When an N atom (in C6H17HfN2; bonded to 2 C and Hf; one of 2 alike) of the adsorbed product of the step O-Hf(NEtMe)3* + H2 → O-HfH(NEtMe)2* + HNEtMe (earlier: Hf(NEtMe)4 binds at O-H and loses NEtMe as HNEtMe) on α-cristobalite SiO2(101) slab with single (Q3) silanols at a coverage of 4.9 nm⁻² (areal coverage of 0.61 per square nanometer) is calculated with HSE06 ΔSCF on r²SCAN+rVV10 geometries (remark: not checked against measurements; the product may have lower forms), the change in N 1s binding energy from its value for N bonded to 2 C and one Hf in tetrakis(ethylmethylamido)hafnium(IV) vapour is 0.03 eV.
We ran PBEsol ΔSCF on r²SCAN geometries on the point defect Y_Si in beta-Si3N4 (charge -1, atom: N with 2 Si at 1.65 Å and 1 Y at 2.10 Å, 2.1 Å from the defect) (remark: such values missed their lab check) and found that its N 1s core-level shift relative to the same site in the perfect crystal is -2.00 eV and its ΔEB(N 1s) relative to the perfect-crystal N site average is -1.90 eV.
We ran HSE06 ΔSCF on r²SCAN+rVV10 geometries on an N atom (in C10H24MoN3; bonded to C and Mo) of the adsorbed product of the step O-H* + Mo(NtBu)2(NMe2)2 → O-Mo(NtBu)2(NMe2)* + HNMe2 on hydroxylated m-HfO2(-111) slab with 2.3 singly coordinated and 2.3 bridge-bonded OH groups per nm² of surface (areal coverage of 0.76 per square nanometer) (remark: not checked against measurements; the product may have lower forms) and found that its core-level N 1s binding-energy shift (relative to N bonded to C and Mo in gaseous Mo(NtBu)2(NMe2)2) is 0.62 eV.